At the RPBE//r2SCAN+rVV10 level, the etch step CHF3(g) → CHF2 (on 1 P) + F (on 1 Ga) (CHF3 breaking its C-F bond) on bare GaP(110) (1.25 nm² cell) (remark: not checked against measurements) shows an E_ads before reaction (negative = bound) of 0.12 eV and a reaction energy from the separated reactants to the product of -0.31 eV.
According to PBEsol ΔSCF on r2SCAN+rVV10 geometries, a Cl atom (in Cl3W; bonded to W; one of 3 alike) of the adsorbed product of the step WCl4* → WCl3* + Cl* (earlier: WCl5 dissociates at its bond to Cl) on bare (111)-oriented copper surface (coverage 1.14 per nm²) (remark: its lab check passed, but had no case like this; the product may have lower forms) has a BE(Cl 2p3/2) relative to the Fermi edge with single-line experimental calibration of 198.80 eV.
At the PBEsol ΔSCF on r2SCAN geometries level, the S_As–V_Ga pair in gallium(III) arsenide (GaAs) (charge -2, atom: S with 3 Ga at 2.37 Å, part of the defect) (remark: such values missed their lab check, which had only other elements; one k-point can split like atoms by about 0.3 eV) shows a S 2p core-level shift with respect to S_As in the +1 charge state of -1.15 eV.
At the CCSD(T)//ωB97X-D3(BJ) level, the homogeneous gas-phase protolytic reaction between MoCl2F2 and HF producing MoClF3 and HCl (remark: the same calculation in ωB97M-V missed its lab check on activation energies; its basis overbinds saddles with such heavy atoms, so the barrier is probably too low) shows an activation enthalpy at 298 K relative to the separated reactants on the triplet surface of 40.8 kJ mol⁻¹.